| Formula | Space group | Case | Theory | Result |
|---|---|---|---|---|
| KSn₂Br₅ | I4/mcm | (310) slab | r²SCAN+rVV10 | E_surf 0.26 J m-2 |
| BaCaHg₄ | P6/mmm | (20-23) slab | r²SCAN | electron work function 2.94 eV |
| Na₂BeF₄ | Ama2 | - | r²SCAN | net magnetic moment μ 0.00 μ_B/atom |
| OsPTe | P2₁/c | element: Te | a learned potential, harmonic, on a structure that the potential relaxed and DFT didn't | MLIP-predicted lowest ω_opt(Γ) (< 0 if imaginary) 112 cm^-1; highest Γ-point phonon frequency without LO-TO splitting (machine-learning potential) 484 cm^-1; lowest phonon frequency at cell-doubling wavevectors from a machine-learning potential (negative if imaginary) 67 cm^-1; imaginary soft-mode frequency from an ML potential (most negative value, 0 if none) 0 cm^-1; highest phonon frequency from a machine-learned interatomic potential 485 cm^-1; ⟨ωph⟩ (ML potential) 236 cm^-1 |
| Pb4MgS5 | R-3m | - | r²SCAN+rVV10 | cell volume per atom 24.5 Å³/atom |
| InSn3As | Cc | - | r²SCAN+rVV10 | net magnetic moment μ 0.00 μ_B/atom |
| Cu₂(NH₃)₄SO₄ | I-4 | - | r²SCAN | energy of the first peak relative to the first inflection point 0.5 eV |
| GeBr₂Cl₂ | F-43m | - | r²SCAN+D4 | shear modulus μ 3 GPa; elastic modulus (E) 7 GPa |
| Pb₇Ti₄Sn₃O₂₁ | R3 | - | r²SCAN | cell volume per atom 13.0 Å³/atom |
| SiBO₂N | Ima2 | - | r²SCAN | calculated density 2.00 g/cm³; energy relative to competing phases 90 meV/atom; cohesive energy per atom 6.54 eV atom⁻¹ |
| Sc₄Rh₃Ir | I4/mmm | - | Ziman's formula (on r²SCAN's electron-phonon coupling, with PBEsol's spin-orbit correction) | r2SCAN phonon-limited temperature coefficient of resistivity α at 300 K with any correction for spin-orbit coupling 0.374 % per K |
| Nb₂O₃F₃ | R-3m | start: PBEsol | G0W0@PBEsol | quasiparticle renormalization factor Z at EF from G₀W₀ on top of PBEsol 0.59; G0W0 band narrowing at the Fermi level (PBEsol starting point) 10 %; PBEsol+G0W0 occupied QP bandwidth 0.46 eV |